DFT results

When ThRu2As2 (I4/mmm) is calculated with r²SCAN, the theoretical density is 10.70 g/cm3, the formation energy with respect to competing phases is 78 meV/atom, the cohesive energy E_c is 5.61 eV atom⁻¹ and the DOS(E_F) is 0.54 per eV per atom.

When neutral OV in zinc-blende SiC at a lattice strain of (+2, +2, −1.5)% is calculated with ΔSCF r²SCAN with Berry-phase dipoles, the Stark dipole Δμ_z is -0.589 D.